* the reaction Al(CH3CH(CH2)CH3)2(iPr-amd)* → Al(CH3CH(CH2)CH3)(iPr-amd)* + CH3CH(CH2)CH3* on Al/Cu-terminated η2-CuAl(001) (axes b < c < a), iPr-amd: N,N'-diisopropylacetamidinate: optB88-vdW//rev-vdW-DF2 (remark: this method puts whole depositions too far uphill) reaction energy with each species adsorbed separately -1.06 eV
* the reaction Ru(acac)2* → Ru(acac)* + acac* on Al-terminated RuAl(100) precovered with 7.4 Al per nm², 1.61 nm² cell, acac: acetylacetonate: rev-vdW-DF2 (remark: this method puts whole depositions too far uphill; the surface itself rearranges) reaction energy with each species adsorbed separately -0.82 eV
* reaction CH₃N(CH₂)CH₂CH(CH₃)O* → CH₃NCH₂CH(CH₃)O* + CH₂* on Al/Cu-terminated θ-CuAl₂(101): r2SCAN+rVV10//rev-vdW-DF2 (remark: not checked against measurements; the surface itself rearranges) reaction energy with each species adsorbed separately -0.51 eV
* bare Al(111), reaction Pt(MeCp)Me3 → Pt(MeCp)Me2* + Me* (dissociative adsorption), 1.10 nm² cell: RPBE//r2SCAN+rVV10 (remark: not checked against measurements; other bonds change too) E(product) − E(separated reactants) -1.15 eV
* hydroxylated α-Al₂O₃(0001) surface with 15.3 nm⁻² of bridging OH, reaction O-H* + O-Ta(NtBu)(NEt2)2* → (O)2Ta(NtBu)(NEt2)* + HNEt2 (later ligand exchange; following O-H* + Ta(NtBu)(NEt2)3 → O-Ta(NtBu)(NEt2)2* + HNEt2; the grafted Ta is bonded to one O and two OH of the surface), A_cell = 1.37 nm²: rev-vdW-DF2//r2SCAN+rVV10 (remark: not checked against measurements) ΔE_rxn (to separated products) 1.72 eV, reaction energy, separated-product limit, at the best site found 0.15 eV, reaction energy with the products still adsorbed -0.04 eV, desorption energy of the gas-phase product 1.76 eV
* H₂O(ads) → OH(ads) + H(ads) on Ru(0001) at a CH₂CHCH₂ precoverage of 2.9 nm⁻², slab cell with a surface area of 1.02 nm²: rev-vdW-DF2 (remark: not checked against measurements) reaction energy with each species adsorbed separately -0.59 eV
* unpassivated Ge(100) p(2×2) surface with buckled dimers, reaction ZrCp(NMe2)3 → Zr(C5H5)(NMe2)2* + NMe2* (dissociative adsorption), in-plane supercell area 1.28 nm²: RPBE//r2SCAN+rVV10 (remark: not checked against measurements) E(product) − E(separated reactants) 0.16 eV, reaction energy for the lowest-energy site found, from separated reactants to product 0.12 eV
* pristine InP(110) surface, etch step *InCl + HCl(g) → *InCl-Cl + H (on 1 P), where Cl is shared with In (HCl splitting its H-Cl bond; once the site has reacted with 1 HCl), 1.47 nm² slab cell: rev-vdW-DF2//r2SCAN+rVV10 (remark: not checked against measurements; the product is barely a minimum) energy of the product relative to the separated reactants -0.67 eV
* bare IrO2(110), etch step *OH + *OH → *O + H2O(g) (H2O forming from OH and a neighbouring OH; once the site has reacted with 2 HBr), 1.20 nm² cell: RPBE//r2SCAN+rVV10 (remark: not checked against measurements; a structure isn't fully relaxed; its electronic state is in doubt; the initial surface may have a lower form) net reaction energy after product desorption 2.54 eV
* Si₀.₅Ge₀.₅(100)-(2×1):H (one H per dimer atom), etch step (*GeH)(*Si)2SiH + F2(g) → (*GeH)(*Si)SiHF + *SiF (F2 breaking the Si-Si back bond), reacting Si initially bonded to H (1.49 Å), Si (2.35 Å), Si (2.36 Å) and Ge (2.46 Å), breaking the 2.36 Å bond, cell area 1.22 nm²: HSE06-D3(BJ)//r2SCAN+rVV10 (remark: not checked against measurements; one random arrangement of the alloy) energy change on forming the product from the separated reactants -6.82 eV
* hydrogenated amorphous silicon (a-Si:H) containing 10% hydrogen (H₁₂Si₁₀₈ supercell), reaction Si-H + NH3 → Si-NH2 + H2 of one molecule with one Si-H bond, lowest value found among bonds of this type: PBE0-D3(BJ) on r2SCAN+rVV10 geometries (remark: the same calculation in r2SCAN+rVV10 missed its lab check on reaction energies; a learned potential made the glass; some cells of the glass have a lower form) net reaction energy (zero at infinitely separated molecule and glass, byproduct evolved as free gas, exothermic negative) -0.45 eV
* surface reaction CH₂CHCHCH* + O* ⟶ CH₂CHCCH* + OH* on the Ir(100) slab: rev-vdW-DF2 (remark: not checked against measurements) reaction energy with each species adsorbed separately -0.36 eV
* dissociation of adsorbed Si₃H₈ into adsorbed SiH₃SiH₂ and SiH₃ on the Si-terminated (112) surface of tetragonal MoSi₂ carrying 8.1 Cl atoms per nm², slab cell with a surface area of 1.24 nm²: r2SCAN+rVV10//rev-vdW-DF2 (remark: not checked against measurements; the surface itself rearranges; the layer rearranges into a higher form than its reference, and a lower one may exist; the layer has a lower arrangement that the search missed; may include a further rebuilding of the surface) reaction energy with each species adsorbed separately 0.86 eV
* CH₃OH(ads) → CH₂OH(ads) + H(ads) on Mo(110) at a CH₂CHCHCH₂ precoverage of 1.8 nm⁻², slab cell with a surface area of 1.12 nm²: r2SCAN+rVV10//rev-vdW-DF2 (remark: not checked against measurements; the layer has a lower arrangement that the search missed) reaction energy with each species adsorbed separately -0.89 eV
* amorphous ZnSnO3, reaction Sn-O + HF → Sn-F + H-O of one molecule with one Sn-O bond, at one 2.03 Å bond picked for a low product, with the attacked Sn bonded to 5 O, and the leaving O to 3 Sn at angles of 114° and 144° to the bond: r2SCAN on r2SCAN+rVV10 geometries (remark: the same calculation in r2SCAN+rVV10 missed its lab check on reaction energies; a learned potential made the glass; other bonds change too; the search is unsure in glasses with a metal; the molecule splits at another bond first; the attacked bond doesn't fully break) overall reaction energy from the free gas molecule and guest-free glass to the product (negative if downhill) -0.83 eV
* reaction HfCpCl3* + H* → HfCl3* + CpH* on Hf/N-terminated HfN(100): rev-vdW-DF2 (remark: this method puts whole depositions too far uphill) reaction energy with each species adsorbed separately 1.07 eV
* BPSG with an atomic ratio B:P:Si = 3:2:14 (modeled as Si₂₈B₆P₄O₇₅), reaction P=O + H2 → P(H)-OH of one molecule with one P=O bond, at one 1.46 Å bond picked as typical, with the attacked P bonded to 4 O, and the double bond's O to 1 P: r2SCAN on r2SCAN+rVV10 geometries (remark: the same calculation in r2SCAN+rVV10 missed its lab check on reaction energies; the glass is a bond-switching model) overall reaction energy from the free gas molecule and guest-free glass to the product (negative if downhill) 0.70 eV
* reaction Ni(CH3CH(CH2)CH3)(tmeda)Cl* → Ni(CH3C(CH2)CH3)(tmeda)Cl* + H* on Al-terminated Ni2Al3(10-11), tmeda: tetramethylethylenediamine: r2SCAN+rVV10//rev-vdW-DF2 (remark: this method puts whole depositions too far uphill; may include the slab's own magnetism; a pose with a barely broken bond is lower) reaction energy with each species adsorbed separately 0.00 eV
* the reaction Si3H8* → SiH3SiH2SiH2* + H* on Si-terminated MnP-type RhSi(011) (axes b < a < c) precovered with 4.4 PF3 per nm², 1.58 nm² cell: optB88-vdW//rev-vdW-DF2 (remark: not checked against measurements; it may split as it lands) reaction energy with each species adsorbed separately -0.29 eV
* reaction AlH₃F* + ZrF₃* → ZrHF₃* + AlH₂F* on Al-terminated D023-ZrAl₃(110): RPBE//rev-vdW-DF2 (remark: this method puts whole depositions too far uphill) reaction energy with each species adsorbed separately -0.71 eV
* CaMgSi₂O₆ glass, reaction Ca-O + NH3 → Ca-NH2 + H-O of one molecule with one Ca-O bond, 3 typical bonds, averaged: r2SCAN+rVV10 (remark: this method missed its lab check on reaction energies; a learned potential made the glass; the search is unsure in glasses with a metal; many such bonds gave no path; at some sites the attacked bond doesn't fully break; at some sites it includes a lasting rearrangement of the glass) overall reaction energy from the free gas molecule and guest-free glass to the product (negative if downhill) 1.53 eV
* clean Cu(111), reaction SiH3* → SiH2* + H* (further dissociation; following SiH4 → SiH3* + H*; the grafted Si is bonded to three Cu of the surface), in-plane supercell area 0.88 nm²: RPBE//r2SCAN+rVV10 (remark: not checked against measurements) reaction energy 0.36 eV, ΔE_rxn, product at the best site found 0.22 eV
* dissociation of adsorbed CH₃OH to adsorbed CH₂OH and H on Rh(111) with 1.3 preadsorbed acetylacetonate ligands per nm², 1.57 nm² cell, acac: acetylacetonate: optB88-vdW//rev-vdW-DF2 (remark: not checked against measurements) reaction energy with each species adsorbed separately 0.12 eV
* MgF₂(110) surface, ligand transfer F* + AlCl(CH3)2 → Cl* + AlF(CH3)2, which hands Cl to a top Mg atom (originally bonded to 5 F), 1.58 nm² slab cell: RPBE//r2SCAN+rVV10 (remark: not checked against measurements; the ligand ends on another atom) ΔEr from isolated reactants to desorbed products 0.32 eV
* I transfer from adsorbed SiCl₃I to the Ni/Si-terminated NiSi(010) surface (unit cell with b < a < c) to give SiCl₃* and I*: optB88-vdW//rev-vdW-DF2 (remark: not checked against measurements) reaction energy with each species adsorbed separately -1.37 eV
* surface step Al(CH₃)₂Cl₂* + TiCl₃* → Ti(CH₃)Cl₃* + Al(CH₃)Cl₂* on the aluminum-terminated (110) face of Al₃Ti: rev-vdW-DF2 (remark: this method puts whole depositions too far uphill) reaction energy with each species adsorbed separately -0.71 eV
* Hf₂Si₂O₅N₂ glass, reaction Si-N + HCl → Si-Cl + H-N of one molecule with one Si-N bond, at one 1.78 Å bond picked for a low product and as typical, with the attacked Si bonded to 3 O and 1 N, and the leaving N to 3 Si at angles of 116° and 120° to the bond: r2SCAN+rVV10 (remark: this method missed its lab check on reaction energies; a learned potential made the glass; the search is unsure in glasses with a metal; the molecule falls apart with no barrier) overall reaction energy from the free gas molecule and guest-free glass to the product (negative if downhill) -1.18 eV
* NH* → H* + N* on Pt(111): RPBE//rev-vdW-DF2 (remark: not checked against measurements) reaction energy with each species adsorbed separately 0.37 eV
* (011̄2) face of α-AlF₃ after addition of one AlF₃ formula unit, ligand transfer F* + Al(NMe2)3 → NMe2* + AlF(NMe2)2, which hands NMe2 to the added Al atom (originally bonded to 5 F), 1.92 nm² slab cell: r2SCAN+rVV10 (remark: not checked against measurements; the product has a lower form) ΔEr from isolated reactants to desorbed products -0.01 eV
* surface-fluorinated bixbyite Y₂O₃(111) (F coverage: 3.1 atoms/nm²), ligand transfer F* + SiHCl(CH3)2 → Cl* + SiHF(CH3)2, which hands Cl to a top Y atom (originally bonded to 3 O and 3 F), 1.94 nm² slab cell: ωB97M-V//r2SCAN+rVV10 (remark: not checked against measurements) ΔEr from isolated reactants to desorbed products -0.40 eV, ΔE_rxn (separated reactants → adsorbed products, before desorption) -1.24 eV, product desorption energy 0.83 eV
* bare β-Si3N4(10-10), etch step CCl4(g) → CCl3 (near the surface, with no covalent bond to it) + Cl (on 1 Si), with the surface's N-Si and N-Si parted (CCl4 breaking its C-Cl bond), 1.32 nm² cell: RPBE//r2SCAN+rVV10 (remark: not checked against measurements; a lower product lies off this path) energy change on forming the product from the separated reactants -1.68 eV
* porous OSG (SiCOH) with CH3/Si = 2/3 (Si₂₇C₁₈O₄₅H₅₄ cell), reaction Si-O + CH3OH → Si-OCH3 + H-O of one molecule with one Si-O bond, local geometry of one site selected for a low transition state: Si–O 1.61 Å, Si–O–Si 148°, 4 O nearest neighbours at the attacked Si, 2 Si at the leaving O: PBE0-D3(BJ) on r2SCAN+rVV10 geometries (remark: the same calculation in r2SCAN+rVV10 missed its lab check on reaction energies; the glass is a bond-switching model) overall reaction energy from the free gas molecule and guest-free glass to the product (negative if downhill) -0.19 eV